Crystal & Symmetry & System & Functional & Electronic density of states near the Fermi level (within about 0.4 eV) [states/eV per atom] \\
\hline
tetragonal La$_{2}$Au$_{3}$Zn$_{4}$Ga & P$\bar{4}$m2 & neutral Au-on-La antisite, 30-atom cell & r²SCAN+SOC & 0.491 \\